DFT results

Compound, Method, Computed direct band gap [eV]
brenkite (Ca2(CO3)F2), HSE06, 7.47